[DD-PBE0 on HSE06 geometries] zinc-blende InP, indium–phosphorus divacancy (VIn–VP), Q = +1, S = 1/2, point group ~Cs: total net spin on indium atoms = 0.05 electrons, total net spin on phosphorus atoms = 0.95 electrons
[PBEsol on HSE06 geometries] bixbyite In2O3 [Ia-3], vacancy of In, charge 0, spin 1/2, on the In site with 6 O at a mean 2.19 Å, about C2 symmetry: total net spin on indium atoms = 0.00 electrons, total net spin on oxygen atoms = 1.00 electrons
[r2SCAN on HSE06 geometries] diamond cubic Si, complex of a substitutional In dopant and a substitutional Zn dopant (InSi–ZnSi), Q = 0, S = 1/2, point group ~Cs (remark: the cell is far too small for this state): total net spin on indium atoms = 0.02 electrons, total net spin on silicon atoms = 0.92 electrons, total net spin on zinc atoms = 0.06 electrons